DFT results

formula; space group; case; theory; remark; substitutional energy [eV]
aurostibite (AuSb2); -; Bi_Sb, 1 in 16; PET-OMat-S (machine-learned potential); -; 0.04
Ga2InScO6; P-3m1, #164; Ge_Ga, 1 in 6; r²SCAN+rVV10; -; 2.41
ordered Hf0.5Ti0.5N; P2/m, #10; W_Ti (site 2 of 2), 1 in 6; PBE; -; 3.45
GeSi5N8; Pm; O substituting for N (site 8 of 8), 1 in 16; PBEsol; doubtful: it includes the strain energy of another functional's geometry; 0.80
Si2CGe; P3m1; P substituting for C, 1 in 9; PET-OMAD-S (machine-learned potential); -; -1.26
ordered In0.5Ga1.5O3; R3, #146; Mg_Ga (site 1 of 3), 1 in 12; PBEsol; -; 0.20
Cu2FeSnS4; Fmm2; Bi substituting for Sn, 1 in 4; PBEsol; -; 0.75
PbCdSSe; P3m1; Tl substituting for Cd, 1 in 9; SevenNet-l3i5 (machine-learned potential); doubtful: it includes the strain energy of another functional's geometry; 0.78
Ru2Ba3LiO9; P63/mmc, #194; Pt_Ru, 1 in 4; revPBE; "not the ground state; doubtful: it includes the strain energy of another functional's geometry"; 1.50
Ga2PdPtLi4; R3m, #160; Si_Ga (next to 4 Li, 1 Pd and 3 Pt), 1 in 8; PET-MAD-S 1.6 (machine-learned potential); -; -0.14
InAlGa10P10As2; P1, #1; Ge_P (site 9 of 10), 1 in 10; PBE+D3; doubtful: it includes the strain energy of another functional's geometry; 1.23
SnC; P3m1, #156; Ga_Sn (site 1 of 5), 1 in 15; PET-OMat-S (machine-learned potential); -; 0.10